Q: What does HSE06 give for an O vacancy with added N near the interface of amorphous HfO2 on amorphous InGa3Zn2O8 (1.4 Å into the amorphous InGa3Zn2O8 from interface 1) (remark: one site in one model; the glass itself may hold the carrier; the defect moves or rebonds away from this site; a nearby site is lower; a lower state of another sort isn't counted; includes a wider rearrangement of the stack; an unsure charge correction; this method missed its lab check)?
A: The +3/+1 trap level above the valence band edge of amorphous InGa₃Zn₂O₈ is 2.62 eV.